First-principles data

Task: estimate the vdW-DF-cx result for a lead-on-aluminum substitution (PbAl) (site 1 of 2) in InGaAlN3 (space group P3m1) (substituted fraction x = 1/6) (remark: doubtful: the moment doesn't fit the electron count, so bands are partly filled on this k-mesh).
Answer: net spin moment of the cell 0.879 μB and largest spin moment on one atom 0.129 μB

Task: estimate the DFT (PBEsol) result for the (11-20) surface plane of TaCo2Cu (space group P3m1) (8.0 Å slab).
Answer: surface energy 1.81 J/m2

Q: What does DFT (PBEsol) give for the (010) surface plane of HfTiC (space group Cmmm) (3.8 Å slab)?
A: The work function is 3.82 eV.

Q: What does DFT (PBE) give for the (001) surface plane of MnP-type PtSi (5.9 Å slab)?
A: The density of states within about 0.2 eV of the Fermi level is 0.518 states/eV per atom.

Q: What does r2SCAN meta-GGA give for a neutral Ti vacancy in TiIrO4 (space group Cmmm) (24-atom cell)?
A: The density of states within about 0.4 eV of the Fermi level is 0.539 states/eV per atom.

Task: estimate the DFT (PBEsol) result for Hf2MoWO10 (space group Pm).
Answer: density 5.457 g/cm³, mean distance to the nearest neighbour 1.838 Å, lattice constant a 5.983 Å, lattice constant b 3.507 Å, lattice constant c 11.56 Å and β of the conventional cell 90.24 °

Q: What does DFT (PBE) give for a gold-on-manganese substitution (AuMn) in rock-salt MnO (substituted fraction x = 1/16) (remark: not the ground state)?
A: The lattice constant a is 4.499 Å, the mean distance from the doped site to its 6 nearest neighbours is 2.625 Å and the change in volume per atom is 3.789 %.

Q: What does DFT (PBE) give for tetragonal scheelite BiVO4 (remark: doubtful: it includes the strain energy of another functional's geometry)?
A: The energy of formation is -1.90 eV/atom.